With DFT (r2SCAN), we obtain for ordered CuGa₀.₅Al₀.₅S₂ [I4̄] a bulk elastic modulus of 87 GPa.

With linear response in r2SCAN, we obtain for ErTl [Pm-3m] a λ_ep of 0.42.